GGA-PBE gives RbAu (space group Cmcm) an E_form of -0.30 eV atom⁻¹.
r2SCAN+rVV10 predicts that trigonal Mg2SbI (space group P-3m1) has an E_form of -0.73 eV atom⁻¹.
r²SCAN predicts that tetragonal K2MnAs (space group P4/nmm) has an E_form of -0.47 eV atom⁻¹.
r2SCAN+U gives monoclinic Mn(BF4)F (space group C2/c) an E_form of -3.02 eV atom⁻¹.
GGA-PBE predicts that hexagonal Gd2Zn6Ge3 (space group P-62m) has an E_form of -0.40 eV atom⁻¹.
r²SCAN predicts that LaYNiMnO6 (space group Pc) has an E_form of -2.83 eV atom⁻¹.
r²SCAN gives Th6Mn23-type Zr6Fe23 (space group Fm-3m) an E_form of -0.13 eV atom⁻¹.
r²SCAN gives hexagonal Ce2PtSi3 (space group P6/mmm) an E_form of -1.06 eV atom⁻¹.
r²SCAN gives tetragonal manganese copper nitride (space group P4/mmm) an E_form of -0.29 eV atom⁻¹.
r²SCAN gives rhombohedral Mn7Cl12 (space group R-3) an E_form of -1.40 eV atom⁻¹.
GGA-PBE predicts that Mg2AlTaO6 (space group R3) has an E_form of -2.83 eV atom⁻¹.
r2SCAN+rVV10 gives hexagonal ZrSnMo2S6 (space group P6322) an E_form of -1.06 eV atom⁻¹.
r2SCAN+U gives Mn7O8 (space group I4/mmm) an E_form of -1.97 eV atom⁻¹.
r²SCAN gives cubic LiNdPb6 (space group Fm-3m) an E_form of -0.30 eV atom⁻¹.
r²SCAN predicts that tetragonal Pd2OF2 (space group I41/amd) has an E_form of -0.97 eV atom⁻¹.
r²SCAN gives Re4CoB (space group I422) an E_form of -0.02 eV atom⁻¹.
GGA-PBE predicts that hexagonal V4MoC5 (space group P-6m2) has an E_form of -0.38 eV atom⁻¹.
r²SCAN gives monoclinic Sr2ScRuO6 (space group C2/m) an E_form of -2.77 eV atom⁻¹.
GGA-PBE gives Ti2InN (space group P63/mmc) an E_form of -1.07 eV atom⁻¹.
HSEsol gives cubic radium telluride (space group Pm-3m) an E_form of -1.79 eV atom⁻¹.
GGA-PBE gives orthorhombic Be3MnN4 (space group Pmn21) an E_form of -0.56 eV atom⁻¹.
r²SCAN gives monoclinic Ca4Ru2P (space group C2) an E_form of -0.18 eV atom⁻¹.
r²SCAN predicts that tetragonal Co2BeGe2 (space group I4/mmm) (spin polarization neglected) has an E_form of 0.17 eV atom⁻¹.
r²SCAN gives BaAuPb (space group P-6m2) an E_form of -0.72 eV atom⁻¹.
r²SCAN gives monoclinic Rb4GeO4 (space group P21/c) an E_form of -1.76 eV atom⁻¹.
r²SCAN predicts that trigonal CoBe3 (space group P3m1) has an E_form of -0.18 eV atom⁻¹.
r²SCAN predicts that tetragonal KAg2CuO4 (space group P4/mmm) has an E_form of -0.60 eV atom⁻¹.
r2SCAN+rVV10 predicts that monoclinic YNI (space group P21/c) has an E_form of -1.54 eV atom⁻¹.
r2SCAN+U gives Cs5CuNi2O8 (space group Immm) an E_form of -1.11 eV atom⁻¹.
r2SCAN+rVV10 predicts that tetragonal Gd2Cu5Ga12 (space group I4/mmm) has an E_form of -0.33 eV atom⁻¹.
r2SCAN+U+rVV10 predicts that hexagonal perovskite rubidium nickel chloride has an E_form of -1.57 eV atom⁻¹.
r2SCAN+D4 gives triclinic S2O3Cl4 (space group P-1) an E_form of -0.71 eV atom⁻¹.